Calculated properties

According to r2SCAN molecular dynamics, one impact of a neutral 5 eV O atom on rearranged configuration of F- and NH-bearing amorphous Si3N4 (incident along the normal, on a line that passes 1.77 Å from H 0.7 Å above the top and 1.30 Å from N at the top, slab at 0 K) (remark: not checked against measurements; one trajectory, not a mean; a learned potential made the glass) has a relaxed depth of the O that stays (below the host's highest atom, negative above it) of -0.2 Å, a number of the slab's bonds left broken (between the atoms that remain, after relaxing) of 1 and a number of new bonds in the slab (between the atoms that remain, after relaxing) of 1.